rhombohedral CaLaNi₂ (R3m, rhombohedral); r2SCAN+rVV10; electrons per atom (filled shells, La 5d) 2.3; band centre from the Fermi level (filled shells, La 5d) -1.97 eV; electrons per atom (filled shells, La 4f) 0.2; band centre from the Fermi level (filled shells, La 4f) -1.92 eV; electrons per atom (filled shells, Ni 3d) 8.9; band centre from the Fermi level (filled shells, Ni 3d) -2.11 eV
orthorhombic Ba₂Pt₂Au (Immm, orthorhombic); r²SCAN; permittivity at 633 nm (ε1) 1.6; permittivity at 633 nm (ε2) 12
orthorhombic BaPF (Cmcm, orthorhombic); r²SCAN; states at the Fermi level 0.20 per eV per atom
TlCrP2O7 (P21/c); r2SCAN+U shifted to the HSE06 gap; refractive index at long wavelengths 1.78; electronic permittivity 3.17; refractive index at 589 nm 1.81; birefringence at long wavelengths 0.016; birefringence at 589 nm 0.018; Abbe number 44
orthorhombic Ti₃AuO (Cmcm, orthorhombic); r²SCAN; states at the Fermi level per eV per atom of its element (Ti 3d) 0.92; states at the Fermi level per eV per atom of its element (Au 5d) 0.14; states at the Fermi level per eV per atom of its element (O 2p) 0.020
monoclinic Ba₃Sb₄Se₉ (P2₁/c, monoclinic); r2SCAN+rVV10; energy above hull 1 meV/atom; cohesive energy 3.76 eV/atom; density 5.46 g/cm³; formation energy with spin-orbit coupling -1.120 eV/atom
rhombohedral Sr₂Cu₂Zn₁₅ (R3̄m, rhombohedral); r²SCAN; permittivity at 633 nm (ε1) -13; permittivity at 633 nm (ε2) 20
tetragonal YZrSn (P4/nmm, tetragonal); r²SCAN; colour CIELAB (L*) 77; colour CIELAB (a*) -4; colour CIELAB (b*) 3; colour CIELAB (C*) 5
monoclinic HoCrO₄F (C2/m, monoclinic); r²SCAN (remark: 4f levels left out); energy above hull 0.0 meV/atom; density 4.85 g/cm³
monoclinic GaPaCl₅ (C2/c, monoclinic); r2SCAN+rVV10 shifted to the HSE06 gap; onset of direct absorption at 1 per μm 4.49 eV; theoretical onset above band gap 1.20 eV; onset of direct absorption at 10 per μm 5.77 eV; direct absorption at 589 nm 0.00 per μm; efficiency of an ideal solar cell 0.5 μm thick by direct absorption 0.4 %
monoclinic Y₂NiIr₂ (C2/c, monoclinic); r²SCAN; plasma frequency 2.64 eV; rms Fermi velocity 2.78 ×10⁵ m/s; resistivity times mean free path 21.1 ×10⁻¹⁶ Ω m²; lowest plasma frequency 2.49 eV; highest plasma frequency 2.89 eV; resistivity times mean free path along best axis 17.3 ×10⁻¹⁶ Ω m²
cubic Ba₂SrRuO₆ (Fm3̄m, cubic); r²SCAN; mean Bader charge (Ba) 1.61 e; mean Bader charge (Sr) 1.56 e; mean Bader charge (Ru) 2.29 e; mean Bader charge (O) -1.18 e
orthorhombic CsBiF₄ (Cmcm, orthorhombic); r²SCAN; volume 24 Å³/atom
tetragonal Y₃Co₂B₂N₃ (I4/mmm, tetragonal); r²SCAN; field gradient Vzz (Co) 3.64 ×10²¹ V/m²; field gradient's asymmetry (Co) 0.00; quadrupole coupling size (Co) 37.0 MHz; highest NQR line (Co) 7.93 MHz; field gradient Vzz (B) -0.75 ×10²¹ V/m²; field gradient's asymmetry (B) 0.00
LiAc4CuO8 (Cmmm); r²SCAN; elastic constant (C11) 227 GPa; elastic constant (C12) 66.7 GPa; elastic constant (C13) 51.3 GPa; elastic constant (C22) 199 GPa; elastic constant (C23) 67.9 GPa; elastic constant (C33) 226 GPa
RhPd2Pt6 (C2/m); r²SCAN; electrons per atom (filled shells, Rh 4d) 8.1; band centre from the Fermi level (filled shells, Rh 4d) -2.76 eV; electrons per atom (filled shells, Pd 4d) 9.2; band centre from the Fermi level (filled shells, Pd 4d) -2.92 eV; electrons per atom (filled shells, Pt 5d) 8.9; band centre from the Fermi level (filled shells, Pt 5d) -3.40 eV